Computed values

Pnma SrIn2O4(100) on Fm-3m Li2O(111) / r²SCAN+rVV10 / work per unit area to separate the interface into two free surfaces: 1.62 J m⁻² / shortest distance across the interface: 1.84 Å / interface dipole Δ: 1.58 eV
F-43m Li2AgSb(110) on P3221 SiO2(01-11) / r²SCAN+rVV10 / work per unit area to separate the interface into two free surfaces: 1.36 J m⁻² / shortest distance across the interface: 1.78 Å / interface dipole Δ: -0.0402 eV
MgS(100)/MgO(100) interface / r²SCAN+rVV10 / work per unit area to separate the interface into two free surfaces: 0.455 J m⁻² / shortest distance across the interface: 2.09 Å / interface dipole Δ: 0.702 eV
tetragonal HfO2(101)/FeSe2(010) interface, lattice match 2 / r²SCAN+rVV10 / work per unit area to separate the interface into two free surfaces: 0.453 J m⁻² / shortest distance across the interface: 2.48 Å / interface dipole Δ: 0.350 eV
LaOF(100)/AlGaAs2(100) [zincblende (110)] interface, lattice match 4 / r²SCAN+rVV10 / work per unit area to separate the interface into two free surfaces: 0.764 J m⁻² / shortest distance across the interface: 1.74 Å / interface dipole Δ: -2.28 eV
ScPt(110)/TiN(100) interface / r²SCAN+rVV10 / work per unit area to separate the interface into two free surfaces: 1.72 J m⁻² / shortest distance across the interface: 2.25 Å / work function of the film minus that of the substrate: 0.859 eV
IrSi(010)/BaPdS2(110) interface / r²SCAN+rVV10 (remark: this method failed a lab check: work of separation) / work per unit area to separate the interface into two free surfaces: 1.18 J m⁻²
PtSn2(111)/WC(10-11) interface / r²SCAN+rVV10 / work per unit area to separate the interface into two free surfaces: 2.68 J m⁻² / shortest distance across the interface: 2.47 Å / work function of the film minus that of the substrate: 0.0210 eV
V3Sn(100)/TaC(100) interface / r²SCAN+rVV10 / work per unit area to separate the interface into two free surfaces: 3.00 J m⁻² / shortest distance across the interface: 1.95 Å / work function of the film minus that of the substrate: 0.165 eV
LiOH(001)/InGaP2(001) [zincblende (100)] interface / r²SCAN+rVV10 / work per unit area to separate the interface into two free surfaces: 0.384 J m⁻² / shortest distance across the interface: 1.97 Å / interface dipole Δ: -2.64 eV
RbN3(101)/SnO2(100) interface / r²SCAN+rVV10 / work per unit area to separate the interface into two free surfaces: 0.745 J m⁻² / shortest distance across the interface: 2.22 Å / interface dipole Δ: -2.54 eV
Pt(111)/Cu3AsS4(010) interface / r²SCAN+rVV10 (remark: this method failed a lab check: work of separation) / work per unit area to separate the interface into two free surfaces: 1.69 J m⁻²
Cr(110) on TaN-ended TaN(11−21) (ε-TaN structure) / r²SCAN+rVV10 / reversible work per unit area to separate the interface into two free surfaces: 3.49 J m⁻² / min(W_sep, 2γ_metal): 3.49 J m⁻² / contact angle θ: 83.5 degrees / equilibrium interfacial distance d0: 2.07 Å
P63mc MoN(11-20) on P-3m1 CaMg2As2(0001) / r²SCAN+rVV10 (remark: this method failed a lab check: work of separation) / work per unit area to separate the interface into two free surfaces: 1.83 J m⁻²
PtSn2(110)/cubic GaN(110) interface / r²SCAN+rVV10 (remark: this method failed a lab check: work of separation) / work per unit area to separate the interface into two free surfaces: 1.43 J m⁻²
Mg(0001)/Zn2SiO4(11-20) interface / r²SCAN+rVV10 (remark: this method failed a lab check: work of separation) / work per unit area to separate the interface into two free surfaces: 1.82 J m⁻²
P63/mmc Ti(0001) on Pm-3m Ca3BiN(100), fit 2 / r²SCAN+rVV10 (remark: this method failed a lab check: work of separation) / work per unit area to separate the interface into two free surfaces: 2.17 J m⁻²
Pd(111)/LuVO4(100) interface, lattice match 2 / r²SCAN+rVV10 (remark: this method failed a lab check: work of separation) / work per unit area to separate the interface into two free surfaces: 0.876 J m⁻²
Al(111)/YPd3(111) interface / r²SCAN+rVV10 / work per unit area to separate the interface into two free surfaces: 3.03 J m⁻² / shortest distance across the interface: 2.38 Å / work function of the film minus that of the substrate: -0.0921 eV
Be(0001)/SnO(001) interface / r²SCAN+rVV10 (remark: this method failed a lab check: work of separation) / work per unit area to separate the interface into two free surfaces: 0.628 J m⁻²
Ti(0001)/HfRu(111) interface, lattice match 3 / r²SCAN+rVV10 / work per unit area to separate the interface into two free surfaces: 5.00 J m⁻² / shortest distance across the interface: 2.28 Å / work function of the film minus that of the substrate: 0.319 eV
Ir(100)/AlInAs2(100) [zincblende (110)] interface, lattice match 3 / r²SCAN+rVV10 (remark: this method failed a lab check: work of separation) / work per unit area to separate the interface into two free surfaces: 3.61 J m⁻²
Im-3m Cs(110) on Fm-3m Al(100) / r²SCAN+rVV10 / work per unit area to separate the interface into two free surfaces: 0.707 J m⁻² / shortest distance across the interface: 3.48 Å / work function of the film minus that of the substrate: -2.16 eV
P4/mmm Ba2Nb5O9(001) on Fm-3m Cu(100) / r²SCAN+rVV10 / work per unit area to separate the interface into two free surfaces: 1.44 J m⁻² / shortest distance across the interface: 3.08 Å / work function of the film minus that of the substrate: -2.20 eV